gaseous LaBr3, name: lanthanum tribromide; B2GP-PLYP-D3(BJ)//ωB97X-D3(BJ) (remark: not checked against measurements); AIE: 9.44 eV; vertical electron affinity: 1.52 eV; adiabatic EA: 1.65 eV; anion VDE: 1.73 eV
gaseous CoCl(CO)2, name: dicarbonylchlorocobalt; CCSD(T)//ωB97X-D3(BJ) (remark: not checked against measurements; a large triples correction); AIE: 8.66 eV